First-principles data

HSE06 predicts that a B_{i} center in ordered Mg0.25Zn0.75Se (P-43m, no. 215) (ordered alloy, chemical potentials referenced to the elemental phases) (remark: a lower state may be missing; not checked against measurements) has a formation energy with the Fermi level at midgap of 3.80 eV, a favored charge state for the Fermi level at the gap center of 1 e, a charge-state +3 formation energy (EF at the VB maximum) of 0.45 eV, a charge-state +1 formation energy (EF at the VB maximum) of 2.48 eV, a charge-state 0 formation energy (EF at the VB maximum) of 4.65 eV and a charge-state -1 formation energy (EF at the VB maximum) of 6.98 eV.
transition-state theory with Eckart tunneling on ωB97M-V//ωB97X-D3(BJ) gives the gas-phase abstraction IrCl(CO)3 + SiCl3 → Ir(CO)3 + SiCl4 (remark: not checked against measurements; overstated, as the saddle lies below the reactants; strong spin-orbit coupling is left out) a log₁₀[k∞(100 °C)/(cm³ molec⁻¹ s⁻¹)] of -9.7, a log₁₀[k∞(200 °C)/(cm³ molec⁻¹ s⁻¹)] of -10.0, a log₁₀[k∞(300 °C)/(cm³ molec⁻¹ s⁻¹)] of -10.9 and a log₁₀[k∞(400 °C)/(cm³ molec⁻¹ s⁻¹)] of -11.6.